{"formula": "RuZnSn4", "sg": "I4/mcm", "xc": "r2SCAN meta-GGA", "magnetic moment per atom [Bohr magnetons per atom]": 0.0}